DFT results

Pb4FeSb3O13 (R3m)
functional: r²SCAN+U
net magnetization: 0.00 μB per atom

Ca3CeTh2As6 (C2/m, no. 12)
functional: r²SCAN+rVV10
4s orbital population per As atom (occupied states): 1.6
occupied As 4s band center relative to the valence band maximum: -9.43 eV
4p orbital population per As atom (occupied states): 4.1
occupied As 4p band center relative to the valence band maximum: -1.40 eV

Y3MnS6 (Cmc21, no. 36)
functional: DFT-r2SCAN
computed E_g: 0.20 eV

Y2Cu3Al5 (Ibam, no. 72)
functional: DFT-r2SCAN
optical reflectivity R at 450 nm: 49 %
optical reflectivity R at 550 nm: 47 %
optical reflectivity R at 633 nm: 46 %
optical reflectivity R at 650 nm: 46 %

La3RuGa3Ge2 (P-62m)
functional: DFT-r2SCAN
CIELAB lightness L*: 78
CIELAB red-green coordinate a*: -2
CIELAB yellow-blue coordinate b*: -1
C* (CIELAB color): 3

Cu7Ge (Fm-3m, no. 225)
functional: DFT-r2SCAN
modulus of rigidity: 47.8 GPa
Young's modulus (Y): 130 GPa
Poisson's ratio: 0.36
mass density: 9.05 g/cc
K: 154 GPa
universal anisotropy index (5G_V/G_R + K_V/K_R − 6): 2.4

Fe10OF19 (Amm2, no. 38)
functional: r²SCAN+U
net magnetization: 0.03 μB per atom

ScRh4Sn2 (R-3m, no. 166)
functional: DFT-r2SCAN
resistivity–mean free path product along the worst axis: 32.2 ×10⁻¹⁶ Ω m²

NiPt2Sn4 (C2/m, no. 12), 119Sn Mössbauer spectrum
functional: DFT-r2SCAN
mean IS (vs. CaSnO3 or SnO2): 2.01 mm/s

CoNiPt2 (Cmmm)
functional: DFT-r2SCAN
μ_Co: 2.21 μB
μ_Ni: 1.00 μB
μ_Pt: 0.41 μB

ScMgZn4 (F-43m, no. 216)
functional: DFT-r2SCAN
N(E_F): 0.33 per eV per atom

Sc2Ag3Ga2 (Cmmm)
functional: DFT-r2SCAN
mean imaginary part of the interband dielectric function from 800 to 2500 nm: 31